Simulation summary

| Crystal | Symmetry | System | Functional | Calculated E_gap [eV] |
|---|---|---|---|---|
| Ni3AgAl4 | P4/mmm | (110) surface, 10.2 Å film | v2-sregTM | 0.0 |